Calculated properties

DFT (PBEsol) predicts that Sn7SSe5Te (R3m) (remark: doubtful: the gap is so narrow that the bands may be inverted) has an orientationally averaged effective hole mass (harmonic average) of 0.133 m₀.
rev-vdW-DF2 gives 2H-tungsten telluride (3 GPa) (remark: doubtful) an orientationally averaged effective hole mass (harmonic average) of 1.228 m₀.
v2-sregTM gives B6As5Sb (Pm) an orientationally averaged effective hole mass (harmonic average) of 0.239 m₀ and a median of the optical transition energies of 5.458 eV.
r2SCAN meta-GGA gives Cu4ScInAl2S4Se4 (C2) (-2% biaxial strain in the (100) plane) an orientationally averaged effective hole mass (harmonic average) of 0.553 m₀, a strain energy of 6.143 meV atom⁻¹ and a mean biaxial stress (tension positive) of -2.224 GPa.
PBEsol+D3 predicts that orthorhombic Sr$_{4}$SeTe$_{3}$ (#65) (uniaxially strained by -1.2% along [100]) has an orientationally averaged effective hole mass (harmonic average) of 0.357 m₀.
DFT (PBEsol) gives monoclinic Ag$_{5}$Se$_{2}$Cl (#12) (remark: doubtful: it relaxed to a cell whose proportions differ from the given one's by over 8%) an orientationally averaged effective hole mass (harmonic average) of 0.581 m₀.
DFT (PBEsol) gives tetragonal AgScSe$_{2}$ (#84) an orientationally averaged effective hole mass (harmonic average) of 1.019 m₀, a C$_{11}$ of 22.50 GPa, a C$_{12}$ of 12.66 GPa, a C$_{13}$ of 2.24 GPa and a C$_{33}$ of 47.91 GPa.
r2SCAN meta-GGA gives Mg2CdZnTe4 (Cm) an orientationally averaged effective hole mass (harmonic average) of 0.326 m₀.
r2SCAN meta-GGA gives orthorhombic Mg$_{2}$SnS$_{4}$ (#36) (remark: doubtful) an orientationally averaged effective hole mass (harmonic average) of 0.866 m₀.
r2SCAN meta-GGA gives tetragonal Ti$_{2}$RuNiSb$_{2}$ (#122) an orientationally averaged effective hole mass (harmonic average) of 0.711 m₀.
r2SCAN meta-GGA gives Au3NbS2Se2 (Cmm2) an orientationally averaged effective hole mass (harmonic average) of 0.467 m₀, a Voigt–Reuss–Hill shear modulus of 18.72 GPa, an E$_{Hill}$ of 48.00 GPa, a Hill-averaged Poisson ratio of 0.282 and an isotropic aggregate V$_{P}$ of 2.957 km s⁻¹.
vdW-DF3-opt1 predicts that C4H3F2N (Pbca) (at 1 GPa) has an orientationally averaged effective hole mass (harmonic average) of 2.135 m₀.
DFT (PBEsol) gives delafossite ScCuO$_{2}$ (#166) (+4.5% biaxial strain in (11$\bar{2}$0), no Poisson relaxation) (remark: doubtful) an orientationally averaged effective hole mass (harmonic average) of 1.048 m₀.
HSE06+D3 predicts that monoclinic SnTeS$_{4}$ (#10) (remark: doubtful) has an orientationally averaged effective hole mass (harmonic average) of 0.638 m₀.
r2SCAN meta-GGA predicts that trigonal PbBeZn$_{2}$S$_{4}$ (#156) has an orientationally averaged effective hole mass (harmonic average) of 0.554 m₀.
DFT (PBEsol) gives spinel ZnGa2O4 (Fd-3m) an orientationally averaged effective hole mass (harmonic average) of 1.627 m₀.
TM gives orthorhombic ScSiNO$_{2}$ (#74) an orientationally averaged effective hole mass (harmonic average) of 0.581 m₀.
DFT-LDA predicts that Sr3V2O8 (R-3m) (-1.5% biaxial strain in the (0001) plane) (remark: doubtful) has an orientationally averaged effective hole mass (harmonic average) of 1.971 m₀.
rVV10 predicts that triclinic Sn$_{6}$H$_{16}$O$_{4}$P$_{2}$ (#2) (remark: doubtful: it relaxed to a cell whose proportions differ from the given one's by over 8%) has an orientationally averaged effective hole mass (harmonic average) of 1.420 m₀.
DFT-LDA predicts that monoclinic GeSi$_{13}$ (#8) has an orientationally averaged effective hole mass (harmonic average) of 0.211 m₀.
DFT (PBEsol) gives Pb5SnS3Te3 (P3m1) (remark: doubtful: the gap is so narrow that the bands may be inverted) an orientationally averaged effective hole mass (harmonic average) of 0.145 m₀.
DFT (PBEsol) predicts that tetragonal Zr$_{2}$SiGeO$_{8}$ (#119) has an orientationally averaged effective hole mass (harmonic average) of 2.720 m₀ and a median of the optical transition energies of 8.460 eV.
TPSS predicts that 15R-zinc(II) sulfide has an orientationally averaged effective hole mass (harmonic average) of 0.416 m₀. Measurements on ZnS (phase not stated) find a hole mass of 0.59 m_e.
DFT-LDA predicts that trigonal Sr$_{2}$TeI$_{2}$ (#164) has an orientationally averaged effective hole mass (harmonic average) of 0.623 m₀ and a median of the optical transition energies of 5.652 eV.